Simulation summary

Au1 Sb1 Sn2 in R-3m, rhombohedral
functional: PET-OMAD-S (machine-learned potential)
formation energy: -0.07 eV/atom

Br2 Cs1 I1 in R-3m, rhombohedral
functional: SCAN
formation energy: -1.30 eV/atom

Na2LiAsSe4 in I-4
functional: LDA
formation energy: -0.70 eV/atom

Cu7 Ti1 in Fm-3m, cubic
functional: SevenNet-l3i5 (machine-learned potential)
formation energy: 0.08 eV/atom

Al3As2P in Imm2
functional: r2SCAN
formation energy: -0.67 eV/atom

BiSb3S4Te2 in Pm
functional: HSE06+D3(BJ)
formation energy: -0.24 eV/atom

Li2 Na2 O4 Sn1 in C2/m, monoclinic
functional: SevenNet-l3i5+D3(BJ) (machine-learned potential)
formation energy: -1.85 eV/atom

Mo1 N6 Nb2 Zr3 in P-6m2, hexagonal
functional: HSE06
formation energy: -1.28 eV/atom

Bi1 La1 Na2 S2 Se2 in P2/m, monoclinic
functional: r²SCAN+D4
remark: doubtful: it includes the strain energy of another functional's geometry
formation energy: -1.48 eV/atom

Au4 La3 Lu1 O4 in I4mm, tetragonal
functional: SevenNet-l3i5 (machine-learned potential)
formation energy: -2.18 eV/atom

BaSrSn2S6 in Amm2
functional: r2SCAN
formation energy: -1.26 eV/atom

Nb2WMo9 in Immm
functional: AM05
remark: doubtful: it includes the strain energy of another functional's geometry
formation energy: -0.06 eV/atom